Computed values

Q: What does DFT (r2SCAN) give for a substitutional chlorine impurity (Cl_O) in low-density (5.24 g cm⁻³) amorphous InGaZnO4 (EF at the CB minimum, chemical potentials set to half the Cl2 and O2 energies, oxygen site previously 1.82 Å from Ga, 1.90 Å from Zn and 2.11 Å from In) (remark: a learned potential made the glass; not checked against measurements; one site in one model)?
A: The defect formation energy, q = +1 is 1.35 eV.

Q: What does optB88-vdW//rev-vdW-DF2 give for CH3NCCH on Al/Co-terminated CoAl(110) (remark: the same calculation in rev-vdW-DF2 missed its lab check)?
A: The formation energy E_f with respect to gaseous CH4, NH3 and H2 is 3.30 eV.

Task: estimate the optB88-vdW//rev-vdW-DF2 result for CH2CHCH adsorbed on Ru(0001) (remark: the same calculation in rev-vdW-DF2 missed its lab check).
Answer: formation energy (reference species: CH4(g), H2(g)) 2.09 eV

Task: estimate the r2SCAN+rVV10//rev-vdW-DF2 result for BNB on Ir(211) (remark: the same calculation in rev-vdW-DF2 missed its lab check).
Answer: formation energy E_f with respect to gaseous BH3, NH3 and H2 -3.77 eV

Task: estimate the optB88-vdW//rev-vdW-DF2 result for SiHCl2 adsorbed on the (10-12) facet of NbSi2 with Si as the terminating layer (remark: the same calculation in rev-vdW-DF2 missed its lab check).
Answer: formation energy E_f with respect to gaseous HCl, SiH4 and H2 -2.51 eV

Q: What does HSE06 (relaxed in HSE06) give for one H2O molecule incorporated in a-Ga2O3 (intact or as two OH groups) (at a site beside a void where it rests at charge 0 as two hydroxyls, with O bonded to Ga at 1.93 Å, Ga at 2.07 Å, Ga at 2.23 Å, and O bonded to Ga at 1.98 Å, Ga at 2.05 Å, Fermi level at the conduction band minimum, against water vapour) (remark: a learned potential made the glass; not checked against measurements, and a related check on crystals missed; without dispersion; one site in one model)?
A: The defect formation energy, q = 0 is -0.70 eV.

Task: estimate the DD-PBE0 result for F interstitial in amorphous In-Ga-O (In:Ga = 2:1) (site occupied as fluoride at defect charge -1, F lying 2.07 Å from one Ga and 2.24 and 2.29 Å from two In cations, electron chemical potential at the CBM, ½F2 reference state) (remark: a learned potential made the glass; not checked against measurements; one site in one model).
Answer: defect formation energy, q = -1 -2.35 eV

Q: What does r2SCAN+rVV10//rev-vdW-DF2 give for CH3C(CH3)NH2 adsorbed on Rh(111) (remark: the same calculation in rev-vdW-DF2 missed its lab check; the slab's lower magnetic state isn't used)?
A: The formation energy E_f with respect to gaseous CH4, NH3 and H2 is 1.12 eV.

Task: estimate the r2SCAN+rVV10//rev-vdW-DF2 result for CCH2CH2CH(O)CHC on W(110) (remark: the same calculation in rev-vdW-DF2 missed its lab check).
Answer: formation energy E_f with respect to gaseous CH4, H2O and H2 3.29 eV

Task: estimate the r2SCAN+rVV10//rev-vdW-DF2 result for adsorbed CH3CH2C on the Mo–Si-terminated t-MoSi2(110) surface (t = tetragonal) (remark: the same calculation in rev-vdW-DF2 missed its lab check).
Answer: formation energy (reference species: CH4(g), H2(g)) 1.66 eV

Q: What does DD-PBE0 give for O-site N in amorphous Ga-Zn mixed oxide ([Ga]:[Zn] = 5:1) (site: O, original coordination: 3 Ga (1.79, 1.88, 1.91 Å), Fermi level: CBM, reference states: ½N2 and ½O2) (remark: a learned potential made the glass; not checked against measurements, and a related check on crystals missed; one site in one model)?
A: The defect formation energy, q = +1 is 7.21 eV and the defect formation energy, q = -1 is 2.31 eV.

Q: What does r2SCAN+rVV10//rev-vdW-DF2 give for a SiH2OCH(CH3)2 surface species on C54-TiSi2(131) with Si and Ti in the outermost layer (axis lengths a < b < c) (remark: the same calculation in rev-vdW-DF2 missed its lab check)?
A: The E_form using CH4, H2O, SiH4 and H2 gases as references is -0.70 eV.

Q: What does optB88-vdW//rev-vdW-DF2 give for Mo(CH2CHCCH2) on Mo(110) (remark: the same calculation in rev-vdW-DF2 missed its lab check; a bond is so stretched that an adsorbate may be little more than its pieces; some starts fell apart, so it may be short-lived)?
A: The E_form (ref. Mo(s), CH4(g), H2(g)) is 3.55 eV.

Task: estimate the rev-vdW-DF2 result for CH3O on Co/Si-terminated CoSi2(110) (remark: this method missed its lab check).
Answer: formation energy E_f with respect to gaseous CH4, H2O and H2 -0.17 eV

Task: estimate the rev-vdW-DF2 result for CH2C(CH2)O on Cu(111) (remark: this method missed its lab check).
Answer: formation energy E_f with respect to gaseous CH4, H2O and H2 3.61 eV

Q: What does optB88-vdW//rev-vdW-DF2 give for SiCl2F adsorbed on the NiSi (010) facet terminated by nickel and silicon (b axis shortest, c axis longest) (remark: the same calculation in rev-vdW-DF2 missed its lab check)?
A: The E_form using HF, SiH4, HCl and H2 gases as references is -3.95 eV.